Calculated properties

Compound & Case & Theory & Remark & Result \\
\hline
F-exchanged β-Si3N4(0001) (6.0 NH2 and 6.0 NH per nm², 4.0 NH2→F exchanges per nm²) & one impact of a neutral 25 eV Ar atom, incident along the normal, on a line that passes 1.43 Å from F 0.2 Å below the top and 1.64 Å from H 0.8 Å below the top, slab at 0 K & r2SCAN molecular dynamics & one trajectory, not a mean & kinetic energy of the atoms that stay (at the run's end, after 299 fs) 5.06 eV; gain in potential energy (at the run's end, after 299 fs) 6.01 eV; energy carried off by the damping that stands for the surrounding solid (at the run's end, after 299 fs) 11.64 eV \\
(100) face of TiN with no adsorbed species & one impact of a neutral 25 eV H atom, incident along the normal, aimed at a point 0.1 Å from the highest Ti atom, on a line that passes 0.10 Å from Ti 0.2 Å below the top and 0.10 Å from N 2.2 Å below the top, slab at 0 K & r2SCAN molecular dynamics & the pseudopotentials make the closest collision's repulsion too high; one trajectory, not a mean; leaves out the loss to the electrons, which may be larger & kinetic energy of the atoms that stay (at the run's end, after 73 fs) 0.66 eV; gain in potential energy (at the run's end, after 73 fs) 0.85 eV; energy carried off by the damping that stands for the surrounding solid (at the run's end, after 73 fs) 0.02 eV \\